DFT results

gaseous Rh(MeCp)(C2H4)2⁻, doublet, anion of: bis(ethylene)(methylcyclopentadienyl)rhodium by ωB97X-D3(BJ) (remark: the ion is at best metastable) -> shortest central atom–ligand distance d(Rh–C) 2.078 angstrom, longest center-to-ligand Rh–C distance 2.650 angstrom, C2H4-Rh-C2H4 angle 100 degrees, smallest C2H4-Rh-MeCp angle 129 degrees, largest C2H4-Rh-MeCp angle 131 degrees
ruthenium–gold neutral-atom pair in isolation, lowest electronic state found, head-on collision, by centre-of-mass energy by scalar-relativistic ωB97M-V (remark: not checked against measurements) -> distance of closest approach at 1 eV 1.995 angstrom, distance of closest approach at 3 eV 1.896 angstrom, distance of closest approach at 10 eV 1.706 angstrom, distance of closest approach at 30 eV 1.476 angstrom, distance of closest approach at 100 eV 1.207 angstrom, distance of closest approach at 300 eV 0.972 angstrom
alpha-Al2O3 (R-3c), Ca on Al's site, in its lowest form at each charge by DFT-HSE06 (remark: the supercell may bias an open shell's anisotropy; not checked against measurements) -> ε(0/-1) − E_VBM at ΔV/V = -1.5% (hydrostatic) 0.991 eV, ε(0/-1) − E_VBM at ΔV/V = +1.5% (hydrostatic) 0.997 eV, defect level E(0/-1) − E_v, (001) biaxial strain of -2% 1.018 eV, defect level E(0/-1) − E_v, (001) biaxial strain of +2% 0.769 eV, (0/-1) charge transition level above the VBM at -1% strain under uniaxial stress along [100], most favorable defect orientation 1.016 eV, (0/-1) charge transition level above the VBM at +1% strain under uniaxial stress along [100], most favorable defect orientation 0.985 eV
the gas-phase reaction TiEt3 → TiEt2 + Et by ωB97M-V//PBE0-D3(BJ) -> enthalpy of bond dissociation at 298 K 241.9 kJ/mol, ΔG (298 K, 1 bar) 194 kJ/mol, ΔG (500 K, 1 bar) 160 kJ/mol, ΔG (700 K, 1 bar) 125 kJ/mol
MoH((CH3)3CN)2Cl adsorbed on Mo(110) by rev-vdW-DF2 (remark: a ligand is bound by another atom than usual) -> shortest molybdenum-molybdenum bond from adsorbate to surface 2.37 angstrom, minimum adsorbate–surface N–Mo distance 2.06 angstrom, minimum adsorbate–surface Cl–Mo distance 2.58 angstrom, minimum adsorbate–surface H–Mo distance 2.02 angstrom, maximum C-C bond length within the adsorbate 1.54 angstrom, d_Mo–N of the adsorbed species 2.11 angstrom
F on O's site in amorphous InGaZnO4 (cooled at 3 K/ps), at an O site originally bonded to Ga at 1.82 Å, Zn at 1.91 Å, In at 2.07 Å by DD-PBE0 (remark: a learned potential made the glass; not checked against measurements; one site in one model) -> energy of reaction of ½F2 with the oxygen vacancy of charge 0 to give a filled site of charge +1 (Fermi level at the bottom of the conduction band, negative if energetically favourable) -3.57 eV, energy of reaction of ½F2 with the oxygen vacancy of charge +2 to give a filled site of charge +1 (Fermi level at the bottom of the conduction band, negative if energetically favourable) -6.00 eV
interstitial F in amorphous In-Zn oxide (In:Zn = 1:3), at a site where it rests at charge -1 as a fluoride ion, with F bonded to In at 2.27 Å, Zn at 2.31 Å, Zn at 2.34 Å, In at 2.39 Å, Fermi level at the conduction band minimum, against ½F2 by HISS (remark: a learned potential made the glass; not checked against measurements; one site in one model) -> charged-state formation energy (q = -1) -3.09 eV
Ta cluster with 3 atoms on Cu(111), lowest form found, unreacted with the surface by DFT-PBEsol (remark: the same calculation in r2SCAN+rVV10 missed its lab check; rests on an intact structure that is metastable against reacting with the surface) -> E_b/n relative to isolated adatoms (positive = attractive) 2.00 eV, dissociation energy for loss of one atom as an isolated adatom 3.38 eV, energy per atom relative to the bulk metal 2.35 eV, energy released per atom on forming the adsorbed cluster from free gas-phase atoms (positive if exothermic) 6.58 eV
a free-standing (-111) film of 3 cation layers cut from monoclinic (P21/c) Hf0.5Zr0.5O2, Hf and Zr in alternate planes, with 4 H2O taken up on each face per 44 Å² cell by one-shot HSE06 on r2SCAN+rVV10 orbitals and geometries (remark: the same calculation in r2SCAN+rVV10 missed its lab check) -> surface formation energy (mean of both faces, relative to the crystal and free H2O at 0 K) -0.30 J m-2, adsorption energy per H2O relative to the bare film (negative if favorable) -0.950 eV
wurtzite AlN (P63mc), Be on Al's site next to a vacancy of Al, net spin 1 μB at charge -1 and 0 μB at charge -2 by HISS (remark: the spin is unsure; may be a broken-symmetry spin state; the pair isn't bound at some charges; such values missed their lab check) -> vertical photoluminescence energy for electron capture at charge -1 3.01 eV, vertical photoionization energy for electron emission from charge state -2 4.72 eV, vertical PL energy, valence band hole captured by the defect at q = -2 1.89 eV, vertical excitation energy from the VBM to the defect level, initial charge state -1 3.61 eV
non-crystalline HfAl2O5, one He atom, at one cell's lowest site, centred 2.37 Å from the nearest atom of the undisturbed glass, closest contact He to O 2.41 Å by r2SCAN on r2SCAN+rVV10 geometries (remark: not checked against measurements; a learned potential made the glass) -> solution energy E_sol (gas-phase reference, negative = bound) 0.33 eV
Al/Co-terminated CoAl(110) with one Co atom 4.1 Å below the surface replaced by Pt by rev-vdW-DF2 (remark: this method missed its lab check on pure metals) -> substitution energy of Pt for Co relative to solid Pt and ferromagnetic bulk Co -0.55 eV